Computed values

V3WC4 in Pm-3m by DFT-PBEsol → ΔEf -0.38 eV atom⁻¹
α-GaN by DFT-r2SCAN → ΔEf -0.61 eV atom⁻¹; vs lab value: formation enthalpy -37.7 kcal/mol, or -0.817 eV/atom (standard heat of formation extracted from N2 equilibrium pressure curve, equilibrium N2 pressure)
CrMnZnAl₉ in No. 187 by SevenNet-0 (machine-learned potential) → ΔEf -0.10 eV atom⁻¹
stannite-type Cu₂CdSnS₄ by PET-OMat-S+D3(BJ) (machine-learned potential) → ΔEf -0.48 eV atom⁻¹
GeSiO₄ in No. 82 by DFT-PBE → ΔEf -2.20 eV atom⁻¹
Nb₂Ru₃Co₃ in No. 115 by MACE-MPA-0 (machine-learned potential) → ΔEf -0.13 eV atom⁻¹
Pd₂Si in No. 225 by DFT-PBEsol → ΔEf -0.66 eV atom⁻¹; vs lab value: Pd2Si (P-62m): formation enthalpy -240.2 kJ/mol
Na₂CoMnO₄ in No. 119 by PW91 (remark: doubtful) → ΔEf -1.43 eV atom⁻¹
InGa2Al3As6 in Pm by DFT (LDA) (remark: doubtful: it includes the strain energy of another functional's geometry) → ΔEf -0.36 eV atom⁻¹
Bi₅SbTe₆ in No. 156 by SevenNet-0+D3(BJ) (machine-learned potential) → ΔEf -0.19 eV atom⁻¹
Rb₂PbGeO₄ in No. 5 by DFT (LDA) (remark: doubtful: it includes the strain energy of another functional's geometry) → ΔEf -1.75 eV atom⁻¹
Zr₂FePd₃ in No. 166 by PET-OMat-S (machine-learned potential) → ΔEf -0.44 eV atom⁻¹